Simulation summary

* trigonal Al3Cu2 (P-3m1), +1.2% shear, axes [11-20] and [0001]: TASK density of electronic states g(E) within roughly 0.2 eV on either side of the Fermi level 0.183 states/eV per atom